Calculated properties

According to our DFT code (r2SCAN), ZnO, doped with 10^15.4 cm⁻³ Li, grown at 1000 °C with anion share 1 has a Fermi energy at 300 K of 0.268 eV, a log10 dopant solubility [cm^-3] of 20.86 and a dopant supersaturation of -2.00 eV. At the DFT code (r2SCAN) level, GaN, doped with 10^15 cm⁻³ Mg, grown at 750 °C with anion share 1 shows a Fermi energy at 300 K of 0.298 eV and an acceptor level E$_A$ of 0.218 eV. According to our DFT code (r2SCAN), AlN, doped with 10^15.6 cm⁻³ Mg, grown at 1100 °C with anion share 1 has a Fermi energy at 300 K of 0.295 eV, an acceptor level E$_A$ of 0.309 eV and a dopant supersaturation of -1.54 eV. According to our DFT code (r2SCAN), GeO$_2$ doped to 10^19.3 cm⁻³ with gallium, grown at 700 °C in 10^−0.5 bar of hydrogen with the anion chemical potential a fraction 0.9 of the way from the anion-poor to the anion-rich limit, and subsequently annealed at 375 °C (remark: hydrogen from H2 or its compound with the anion, whichever gives it the lower chemical potential) has a Fermi energy at 300 K of 0.0544 eV, an acceptor level E$_A$ of 0.112 eV, a log10 of the number of compensating elementary charges per cm³ of 13.31, a log10 dopant solubility [cm^-3] of 19.55 and a dopant supersaturation of -0.0882 eV. At the VASP (PBEsol with hybrid band edges) level, GeO$_2$–SnO$_2$ mixed crystal with 45% SnO$_2$ and Ga impurities at a density of 10^18.3 cm⁻³ (growth conditions: 1000 °C, anion share 0.9) shows a Fermi energy at 300 K of 0.853 eV, a log10 of the number of compensating elementary charges per cm³ of 18.02, a log10 dopant solubility [cm^-3] of 17.80 and a dopant supersaturation of 0.0972 eV.